RPBE//rev-vdW-DF2 predicts that AlI3 on NiAl(110) with mixed Al/Ni termination and a Me-amd precoverage of 3.0 per nm² (1.64 nm² cell, Me-amd: N,N'-dimethylacetamidinate) (remark: the same calculation in rev-vdW-DF2 missed its lab check on clean surfaces; a pose with a barely broken bond is lower; an adsorbed state may be short-lived; it may split as it lands; the clean surface's cell may differ in width; it binds differently on the clean surface) has an adsorption energy difference from the bare surface (positive if weaker) of 0.97 eV.
LDA on r2SCAN+rVV10 geometries predicts that a short-circuited VN(001)/wurtzite Al0.67Sc0.33N(0001)/VN(001) capacitor (8 cation layers thick, ordered alloy with minority cations in zigzag chains, rock-salt VN strained to match the film, abrupt interfaces, single domain) (remark: the same calculation in r2SCAN+rVV10 missed its lab check; sensitive to spin; includes any change in the interface's bonding) has a ΔφBn on switching P from pointing toward the electrode to pointing away from it of 0.67 eV.
DD-PBE0 on HSE06 geometries gives the Al-C pair (Al_Si–C_Si) in 4H-SiC (4H polytype, charge 0, spin 1/2, on the quasi-cubic site of Si and the quasi-cubic site of Si, about C1 symmetry, nucleus: C with 1 C at 1.59 Å, 2 Si at 1.94 Å and 1 Al at 2.16 Å, with the most spin) an A_iso(¹³C) of 34.1 MHz, a b(¹³C) (where A∥ = a + 2b) of 34.7 MHz and a net spin within the atom's Voronoi cell of 0.354 electrons.
DFT (r2SCAN) gives MgZnO2 (Pmc21) with Si on 12.5% of the Mg sites (2.6×10²¹ cm⁻³) (ordered alloy, periodic array of neutral dopants, at the undoped r2SCAN lattice, no spin-orbit coupling) (remark: the same calculation in HSE06 missed its lab check) a calculated band gap change of the undoped host at the same electron concentration in a jellium background of -0.126 eV, an optical gap widening in a charged cell of the undoped host with as many extra electrons and a uniform positive background of 2.115 eV, an optical mass of the pristine host at the same free-electron density with compensating jellium of 0.738 m_e and an unscreened plasma energy ħω_p of the undoped host at the same electron density in jellium of 3.15 eV.
hybrid DFT (HSE06) predicts that substitutional K on the Ge site in zinc-blende GeSi has a nearest-neighbour K–Si distance, charge state +1 of 3.00 Å, a Δr(K) from the lattice site, q = +1 of 1.00 Å, a nearest-neighbour K–Si distance, charge state 0 of 2.79 Å and a Δr(K) from the lattice site, q = 0 of 1.36 Å.
harmonic transition-state theory on optB88-vdW//rev-vdW-DF2 predicts that surface decomposition of CH3CH2CH3* to CH3CHCH3* + H* on the Al termination of Ni2Al3(10-11) (remark: the same calculation in rev-vdW-DF2 missed its lab check on barriers) has a log10 of the rate constant of the forward reaction in s⁻¹ at 200 °C of 1.9, a log10 of the rate constant of the forward reaction in s⁻¹ at 300 °C of 3.6, a log10 of the rate constant of the forward reaction in s⁻¹ at 400 °C of 4.8, a log10 of the site-normalized backward rate constant in s⁻¹ at unit coverages, 300 °C of -0.3 and a reactive sticking coefficient at 300 °C (log10) of -8.2.
r2SCAN molecular dynamics gives one impact of a neutral 25 eV H atom on clean Si(100) (p(2×2), buckled dimers) (incidence: normal, impact parameters: 1.79 Å (first-layer Si) and 0.84 Å (Si, 1.4 Å deep), slab temperature: 0 K, depth origin: topmost host atom, positive downward) (remark: the pseudopotentials make the closest collision's repulsion too low; one trajectory, not a mean) a potential energy change at 5.6 fs of 4.46 eV, a potential energy change at 6.6 fs of -0.28 eV, a potential energy change at 19.1 fs of -0.35 eV, a potential energy change at 32.2 fs of 1.53 eV, a potential energy change at 35.6 fs of 20.61 eV and a potential energy change at 45.7 fs of 5.61 eV.
rev-vdW-DF2 predicts that the band of the O-H stretch of hydrogen-bonded OH bonded to Si (the lower in wavenumber of 2 such; one mode per cell) at the reacting site before the step O-Ru(C5H5)(CO)2* + H2O → O-Ru(OH)(CO)2* + CpH (earlier: RuCpEt(CO)2 binds at O-H and loses Et as C2H6) on hydroxylated α-cristobalite SiO2(101) (single silanols, 4.9 OH/nm²) (lateral cell size 1.6 nm²) (remark: such values missed their lab check in r2SCAN+rVV10) has a harmonic normal-mode frequency of 3304 cm^-1.
DFT (r2SCAN) predicts that the Sc-Ta pair (Sc_Hf–Ta_Hf) in ZrHfO4 (Pc) (ordered alloy, ground-state structure in each charge state) (remark: not checked against measurements) has a relaxation volume at charge +1, Fermi level at the top of the valence band of -2.8 Å^3 and a relaxation volume in charge state +1 with the Fermi level at the conduction band minimum of -0.8 Å^3.
transition-state theory on r2SCAN+rVV10 predicts that the reaction W(CO)6 → W(CO)5* + CO (neutral ligand's displacement) on α-Al2O3(0001), hydroxylated, 15.3 bridging OH groups/nm² (1.37 nm² slab cell) (remark: not checked against measurements; a lower path may exist) has a log10 of the surface reaction rate constant in s⁻¹, starting from the adsorbed state, at 300 °C of -1.1 and a log10 of the surface reaction rate constant in s⁻¹, starting from the adsorbed state, at 400 °C of 1.0.
ωB97M-V/C-PCM//B3LYP-D4 gives the combined attack of H3PO4(aq) and H3O⁺(aq) that cleaves the Si–N bond in silicon nitride modeled as the cluster Si(NH2)F2-NHSiH3 (3 additional explicit water molecules, 1 M preassociated etchant, associative pathway) (remark: this method missed its lab check; probably overstates the barrier, as another protonated group would leave first; ωB97M-V's Si-N barriers are far below those from measured etch rates) a ΔG‡ at 25 °C (maximum rise in G from the reactants or any prior minimum) of 51.4 kJ mol⁻¹ and a log10(k_Eyring/s⁻¹) per bond at 25 °C with 1 mol/L pre-associated etchant of 3.8.
G0W0@ωB97X-D3(BJ)//ωB97X-D3(BJ) predicts that gaseous SbCl2(OEt) (name: dichloro(ethoxo)antimony) has a binding energy of occupied level 1 counted down from the HOMO, degenerate levels counted once of 10.6 eV.
ωB97X-D3(BJ) gives the reactant complex of the gas-phase ligand exchange TaH2F3 + AlH3 → TaH3F2 + AlH2F (singlet) a ΔS with respect to the free reactants at 298 K and 1 bar of -145.9 J/(mol K), a Ta–Al distance for the extra bond between the two reactants of 2.88 Å, an order of the additional tantalum-aluminum bond between the two reacting species from Mayer analysis of 0.35, a H–Al distance for the extra bond between the two reactants of 1.71 Å, an order of the additional hydrogen-aluminum bond between the two reacting species from Mayer analysis of 0.42 and a Hirshfeld charge of the first reactant fragment of -0.02 e.
hybrid DFT (HSE06) predicts that substitutional Ir on the Al site in wurtzite AlN (P6_3mc) (μ_tot(q = -3) = 1 μB, μ_tot(q = -4) = 0 μB) (remark: an unsure charge correction) has a (4-/3-) transition level above the valence band of 5.55 eV and a (4-/3-) transition level below the conduction band of 0.05 eV.
DFT (r2SCAN) predicts that cleavage fracture along a (100) sheet of B_i defects in TiN (Fm-3m) (areal density of B 2.79 per nm² (1 every 4 planar primitive cells), neutral cell, future cleavage plane between layers 2.12 Å apart with Ti and N outermost on each face, B sheet in the bulk before fracture) has a QTAIM atomic charge q(B) of 1.71 e, a minimum B-N distance of 1.491 Å and an elongation along the sheet normal of 0.15 Å.
HSE06+D3(BJ)//r2SCAN+rVV10 gives Pd_6 cluster supported on a MoTe2 monolayer (unreacted with the surface) (remark: the same calculation in r2SCAN+rVV10 missed its lab check) an energy change on going from the flat-lying to the heaped or upright form of 0.05 eV.
DFT (r2SCAN) predicts that the P63mc phase of ZnO incorporating 2.6×10²¹ V atoms per cm³ in place of 6.25% of its Zn atoms (periodically repeated neutral dopants, lattice constants fixed at the undoped r2SCAN values, no SOC) (remark: not checked against measurements) has a minority-channel V d-level centroid in the conduction band, E − E_VBM of 4.64 eV, a lower edge of the minority-spin V d resonance in the conduction band relative to the valence band maximum of 4.09 eV, an upper edge of the minority-spin V d resonance in the conduction band relative to the VBM of 5.19 eV, an electron filling of the minority-spin vanadium d level within the conduction band of 0.0 % and a fraction of the minority-spin V d conduction-band state localized on V of 72 %.
harmonic transition-state theory on r2SCAN+rVV10//rev-vdW-DF2 gives the reaction Ir(cod)(Cp)* → Ir(Cp)* + cod* on Ir(211) precovered with 7.7 O per nm² (1.82 nm² cell, cod: 1,5-cyclooctadiene) (remark: the same calculation in rev-vdW-DF2 missed its lab check on clean surfaces' barriers; may be too fast, as any rise to the separated fragments isn't counted) a log10 of the rate constant of the forward reaction in s⁻¹ at 200 °C of -3.8, a log10 of the rate constant of the forward reaction in s⁻¹ at 300 °C of -0.6 and a log10 of the rate constant of the forward reaction in s⁻¹ at 400 °C of 1.6.
rev-vdW-DF2 gives substitutional Ir on one Al site 2.3 Å below the Al-terminated θ-CuAl2(001) surface a Δz of Ir from the topmost clean-surface atoms (positive outward) of -2.56 Å, an off-site relaxation distance of iridium of 0.45 Å, a shortest Ir–Al distance of 2.47 Å, a shortest Ir–Cu distance of 2.66 Å, an AIM atomic charge q_Ir of -2.34 e and a max. host atom displacement of 0.47 Å.
LAK on r2SCAN geometries predicts that an O atom (of a hydroxyl; neighbours Zn at 1.98 Å (which has 3 O), Zn at 2.01 Å (5 O), Zn at 2.08 Å (4 O); H at 0.996 Å; 1.0 Å from the defect) at interstitial H (charge -1; as a hydroxyl; nearest metals Zn at 2.4 Å, Zn at 2.4 Å, Zn at 2.4 Å, Zn at 2.6 Å and Zn at 2.7 Å) in amorphous In-Zn oxide (In:Zn = 1:5) (remark: such values missed their lab check; a learned potential made the glass; metals trap two of the electrons, and in HSE06 such forms are almost never as stable as charge +1; includes a lasting rearrangement of the glass) has a ¹⁷O quadrupolar coupling constant C_Q of -4.47 MHz and a quadrupolar asymmetry parameter ηQ of 0.56.
r2SCAN+rVV10 predicts that polar orthorhombic (Pca21) Hf0.25Zr0.75O2 with Ba on 3.12% of the cation sites and compensating vacancies on 1.56% of the O sites (stress-free, one quasi-random Zr24Hf7BaO63 cell, single domain, axis 1 the long one and 3 along the polarization as counted from fluorite) (remark: not checked against measurements) has a d33 of -2.5 pm/V, a d31 of -2.4 pm/V, a d32 of -3.7 pm/V, a d15 of -3.1 pm/V, a d24 of 7.2 pm/V and a d33,f (clamped film, along c) of -4.46 pm/V.
r2SCAN+rVV10 predicts that tetragonal SrTiO3(001) with SrO termination, initially bare, after uptake of 7.4 HCl/nm² (lateral cell area of 1.21 nm²) (remark: a rebuilt layer, which a real surface needn't reach; from a provisional projection) has a mean ICOHP of the intact back bonds to Sr, Ti before the modification (surface O bonded to 1 H of the added atoms) of -2.36 eV and a mean ICOHP of the intact back bonds to Sr, Ti after the modification (surface O bonded to 1 H of the added atoms) of -1.69 eV.
DFT (r2SCAN) predicts that bulk InSb (F-43m) in which 1.56% of the indium sites are occupied by tin (impurity density 2.3×10²⁰ cm⁻³) (ordered neutral dopants, lattice constants fixed at pristine r2SCAN+rVV10 values) (remark: the same calculation in HSE06 missed its lab check) has an optical effective mass change with SOC relative to the value without SOC (undoped host, rigid bands, equal electron count) of 0.0 %.
optB88-vdW//rev-vdW-DF2 predicts that RuCl2(CO)3* → RuCl2(CO)2* + CO* on NH/Ru(0001) (NH precoverage = 7.9 nm⁻²) (simulation cell of 1.02 nm² in the surface plane) (remark: the same calculation in rev-vdW-DF2 missed its lab check on clean surfaces' barriers; the layer rearranges into a higher form than its reference, and a lower one may exist; the barrier may be too high, as the path starts above the reactants' lowest state) has an energy barrier for the surface reaction from the adsorbed initial state of 0.41 eV.
transition-state theory on RPBE with r2SCAN+rVV10's prefactor gives a single Pb adatom on W(100) (remark: the same calculation in r2SCAN+rVV10 missed its lab check on barriers) a hopping rate per path in the second easiest direction at 25 °C of 0.00083 s⁻¹, a hopping rate per path in the second easiest direction at 100 °C of 1.1 s⁻¹, a hopping rate per path in the second easiest direction at 250 °C of 4000 s⁻¹ and a hopping rate per path in the second easiest direction at 400 °C of 380000 s⁻¹.
DD-RSH-CAM predicts that substitutional Pd on the Al site in Al3InP4 (P-43m) (alloy with an ordered atomic arrangement) (remark: less sure for a partly filled d or f shell) has a (0/1+) donor level above the valence band of 0.59 eV, a (0/1+) donor level below the conduction band of 1.95 eV, a (1-/0) acceptor level above the valence band of 1.07 eV, a (1-/0) acceptor level below the conduction band of 1.48 eV, a (2-/1-) double acceptor level above the valence band of 1.92 eV and a (2-/1-) double acceptor level below the conduction band of 0.63 eV.
CCSD(T)//ωB97X-D3(BJ) predicts that the gas-phase ligand exchange WH(CH3)5 + SiH4 → WH2(CH3)4 + SiH3CH3 (remark: not checked against measurements) has an enthalpy of reaction at 298 K of -43.3 kJ mol⁻¹.
r2SCAN+rVV10 predicts that centrosymmetric orthorhombic (Pbcn) HfO2 with Ti dopants on 12.5% of the metal sites (coherent with the (111) plane of the polar phase at +2% biaxial strain, in its own most stable orientation, one SQS supercell (Hf28Ti4O64)) (remark: not checked against measurements) has an energy difference from the polar Pca2_1 film, E − E_film(Pca2_1) of 16.3 meV per formula unit.
HSE06-D3(BJ)//r2SCAN+rVV10 predicts that the reaction Pb(C2H5)* + F* + Zn(C2H5)2(g) → Pb(C2H5)2* + ZnF(C2H5)(g) at a top Pb atom (originally bonded to 7 F) on beta-PbF2 (111) (lateral cell area of 1.35 nm²) (remark: not checked against measurements; a state may be metastable; includes a rearrangement of the surface; may include a rearrangement of the surface) has a ΔE of ligand uptake of 0.74 eV.
HSE06 ΔSCF on r2SCAN+rVV10 geometries gives a surface Hf atom (bonded to 6 O, and to N of the adsorbate; 1.5 Å below the adsorbate-free surface's top heavy atom; one of 2 alike) beside intact adsorbed SiH2(NEt2)2 on OH-terminated m-HfO2(-111) (terminal OH: 2.3 nm⁻², bridging OH: 2.3 nm⁻²) (surface coverage 0.57 nm⁻²) (remark: its lab check passed, but had no case like this; its calibration, in a metal, may not carry over; less sure for a transition metal in a compound) a Hf 4f7/2 BE (vs. E_vac of the adsorbate-free surface, one-point calibration to experiment) of 21.34 eV.
PBEsol ΔSCF on r2SCAN+rVV10 geometries gives a C atom (in a molecule with no bond to the surface; bonded to H and 2 C; one of 5 alike) of intact adsorbed SiPh(OMe)3 on β-Si3N4(0001) with 6.0 NH2 and 6.0 NH per nm² (coverage 0.67 per nm²) (remark: not checked against measurements; less sure, as electrons probably drifted into a level that the hole pulls down) a core-level C 1s binding-energy shift (relative to C bonded to H and 2 C in gaseous SiPh(OMe)3, a mean over 5 such atoms) of -0.78 eV.
ωB97X-D3(BJ) predicts that the gas-phase formation of Ni(CH2CHCH2)Br and CH3CHCH2 from Ni(CH2CHCH2)2 and HBr by protonolysis has an entropy of activation at 298 K with respect to the free reactants (singlet channel, 1 bar standard state) of -137.4 J/(mol K) and a ΔE_ZPE (singlet TS minus separated reactants) of 2.0 kJ mol⁻¹.